{"compound": "orthorhombic intermetallic YSc4Zr", "space_group": "Amm2", "method": "r²SCAN", "unscreened plasma frequency [eV]": 2.18, "Fermi velocity vF (rms) [×10⁵ m/s]": 2.05, "product of resistivity and mean free path [×10⁻¹⁶ Ω m²]": 22.1, "plasma frequency along the direction where it is lowest [eV]": 1.27, "largest principal value of ωp [eV]": 2.52, "ρλ product along the best axis [×10⁻¹⁶ Ω m²]": 17.0}
{"compound": "hexagonal barium carbide BaC8", "space_group": "P6/mmm", "method": "r²SCAN", "unscreened plasma frequency [eV]": 4.74, "Fermi velocity vF (rms) [×10⁵ m/s]": 7.07, "product of resistivity and mean free path [×10⁻¹⁶ Ω m²]": 17.1, "plasma frequency along the direction where it is lowest [eV]": 1.60, "largest principal value of ωp [eV]": 5.70, "ρλ product along the best axis [×10⁻¹⁶ Ω m²]": 12.2}